Computed values

BiSbTe₃ (space group R3m) by DFT-HSE06 => calculated band gap Eg 0.7 eV
KAlS₂ (space group C2/c) by HSEsol => calculated band gap Eg 4.5 eV
Cu2HfBr6 (space group R-3) by DFT-HSE06 => calculated band gap Eg 2.9 eV
KZnP (space group P6₃/mmc) by evGW0 => calculated band gap Eg 2.1 eV
Ni₄Al₄SnGe (space group P3m1) by DFT-PBE => calculated band gap Eg 0.0 eV
Na₃WO₄Cl (space group P4/nmm) by DFT-HSE06 => calculated band gap Eg 6.3 eV
Cs₃NaAu₄ (space group I4̄3m) by DFT-r2SCAN => calculated band gap Eg 1.8 eV
LiPt2AlO6 (space group R3) by DFT-HSE06 => calculated band gap Eg 3.8 eV
Be₂B₂O₅ (space group P2₁) by DD-r2SCANH => calculated band gap Eg 12.2 eV
BaMg₂Sb₂ (space group P3̄m1) by DFT-HSE06 => calculated band gap Eg 1.4 eV
W₂Si₂N₅ (space group P3m1) by DFT-PBE => calculated band gap Eg 0.0 eV
ZrRh (space group Cmcm) by DFT-r2SCAN => calculated band gap Eg 0.0 eV [measured: ZrRh (phase not stated): band gap 0 eV (a metal, no gap)]